First-principles data

With PBE0-D3(BJ)//ωB97X-D3(BJ), we obtain for the gas-phase ion-pair formation e⁻ + In(hmds) → In⁺ + hmds⁻ + e⁻ (hmds: bis(trimethylsilyl)amido) (remark: not checked against measurements) a thermodynamic threshold (T = 0 K) of 6.78 eV. Calculations on the gas-phase dissociative ionization e⁻ + Si(OEt)2 → Si(OEt) + OEt⁺ (rearranged) + 2 e⁻ with B2GP-PLYP-D3(BJ)//ωB97X-D3(BJ) (remark: not checked against measurements) yield a thermodynamic threshold (T = 0 K) of 11.03 eV. Calculations on the gas-phase dissociative ionization e⁻ + VO(OiPr) → VO⁺ + OiPr + 2 e⁻ with B2GP-PLYP-D3(BJ)//ωB97X-D3(BJ) (remark: not checked against measurements) yield a thermodynamic threshold (T = 0 K) of 11.30 eV. Calculations on the gas-phase dissociative electron attachment e⁻ + Mo(EtCp)(CO)(NO) → Mo(CO)(NO)⁻ + EtCp with PBE0-D3(BJ)//ωB97X-D3(BJ) (remark: not checked against measurements) yield a thermodynamic threshold (T = 0 K) of 3.22 eV.